Simulation summary

Within r²SCAN, of the electrons alone, at long wavelengths, Re2Sb4O13 (P21/c) is found to have a birefringence of 0.036 and a refractive index of 2.005.

La2C2I (Pnma) was studied in r2SCAN, where its volume equals 24 Å³ per atom.

Within PBE, ScCuTe2 (P63mc) is found to have an electron mass in the lightest direction of 0.66 mₑ, an electron mass in the heaviest direction of 1.07 mₑ, a density-of-states mass of the electrons of 2.55 mₑ, an electrons' distance to the next band at their edge of 0.15 eV, an electrons' least distance to the next band, among the states near their edge of 0.03 eV and a hole mass in the lightest direction of 0.21 mₑ.

Sn2MgSb2 (R-3m) was studied in a learned potential, quasi-harmonic to first order, on a structure that the potential relaxed and DFT didn't, where its thermal expansion along c at 300 K by a learned potential equals 16.3 10⁻⁶/K.